We ran LAK on r²SCAN geometries on the 96 O atoms in amorphous phase of In-Ga-Zn-O with 4:2:3 cation stoichiometry (sample 6, generated by quenching, no defect introduced) (remark: such values missed their lab check; a learned potential made the glass) and found that its mean absolute C_Q(¹⁷O) (all sites) is 3.26 MHz, its average absolute nuclear quadrupole coupling constant (C_Q) of ¹⁷O for the 46 sites with 3-fold metal coordination is 4.34 MHz and its average absolute nuclear quadrupole coupling constant (C_Q) of ¹⁷O for the 49 sites with 4-fold metal coordination is 2.26 MHz.
We ran r²SCAN with semicore states on the 96 O atoms in amorphous InGaZnO4 of low density (5.24 g/cm³) (defect-free, quenched sample 6) (remark: such values missed their lab check; a learned potential made the glass) and found that its mean absolute C_Q(¹⁷O) (all sites) is 3.96 MHz, its average absolute nuclear quadrupole coupling constant (C_Q) of ¹⁷O for the 61 sites with 3-fold metal coordination is 4.72 MHz and its average absolute nuclear quadrupole coupling constant (C_Q) of ¹⁷O for the 35 sites with 4-fold metal coordination is 2.65 MHz.
When the 81 O atoms in amorphous In-Zn oxide (In:Zn = 1:3) (defect-free, quenched sample 4) is calculated with HSE06 on r²SCAN geometries (remark: such values missed their lab check; a learned potential made the glass), the mean absolute C_Q(¹⁷O) (all sites) is 2.49 MHz, the average absolute nuclear quadrupole coupling constant (C_Q) of ¹⁷O for the 6 sites with 3-fold metal coordination is 3.84 MHz, the average absolute nuclear quadrupole coupling constant (C_Q) of ¹⁷O for the 71 sites with 4-fold metal coordination is 2.40 MHz and the average absolute nuclear quadrupole coupling constant (C_Q) of ¹⁷O for the 4 sites with 5-fold metal coordination is 2.01 MHz.
We ran r2SCAN on the 84 O atoms in amorphous phase of In-Ga-Zn-O with 1:3:6 cation stoichiometry (sample 3, generated by quenching, no defect introduced) (remark: such values missed their lab check; a learned potential made the glass) and found that its mean absolute C_Q(¹⁷O) (all sites) is 3.78 MHz, its average absolute nuclear quadrupole coupling constant (C_Q) of ¹⁷O for the 42 sites with 3-fold metal coordination is 4.85 MHz and its average absolute nuclear quadrupole coupling constant (C_Q) of ¹⁷O for the 42 sites with 4-fold metal coordination is 2.72 MHz.